First-principles data

In experiments on NpS (Fm-3m), the ordered moment is 0.9 μB (for Np, 4.2 K).
Q: What does HISS give for NpS (Fm-3m)?
A: The maximum site-projected spin moment is 3.006 μ_B.

Task: estimate the DFT-PBEsol result for a C_i^0 center in NpNi2Si2 (I4/mmm) (cell size N_atoms = 40) (remark: doubtful: the result may have an error that comes from the set-up or the analysis).
Answer: maximum site-projected spin moment 3.255 μ_B

Task: estimate the BEEF-vdW result for PuBr3 (P6_3/m).
Answer: maximum site-projected spin moment 5.073 μ_B

Task: estimate the DFT-r2SCAN result for a Mo_Ta center in Mg2TaN3 (C2/m) (site fraction 1/6) (remark: doubtful: differences from other cells or methods may come from unequal k-meshes, smearings or other settings).
Answer: maximum site-projected spin moment 0.526 μ_B

Task: estimate the DFT-HSE06 result for the TiMnIrGe(1 1 0) surface (F-43m) (10.5 Å thin film).
Answer: maximum site-projected spin moment 4.146 μ_B

Q: What does r2SCAN+SOC give for MgMnBi2S4Br2 (C2/m) (remark: not the ground state)?
A: The maximum site-projected spin moment is 4.441 μ_B and the maximum on-site orbital magnetic moment (absolute value) is 0.003 μ_B.

Task: estimate the DFT-HSE06 result for ZrFeCo4 (F-43m).
Answer: maximum site-projected spin moment 3.321 μ_B

Task: estimate the r2SCAN+rVV10 result for FrCoF3 (P6_3/mmc).
Answer: maximum site-projected spin moment 2.669 μ_B

Q: What does r2SCAN+D3(BJ)-ATM give for perovskite KVF3 (Pm-3m) (remark: not the ground state)?
A: The maximum site-projected spin moment is 2.411 μ_B.

Q: What does DFT-PBEsol give for the (001) surface of NaCrF6 (Fm-3m) (4.1 Å film)?
A: The maximum site-projected spin moment is 0.843 μ_B.

Q: What does DFT-PBEsol give for Mo substituting for Nb in NbVO5 (Pmn21) (25% Mo) (remark: doubtful: differences from other cells or methods may come from unequal k-meshes, smearings or other settings)?
A: The maximum site-projected spin moment is 0.403 μ_B.

Task: estimate the DFT-PBEsol result for the MnOF2(0 1 0) surface (P2_1/c) (4.9 Å thin film).
Answer: maximum site-projected spin moment 3.482 μ_B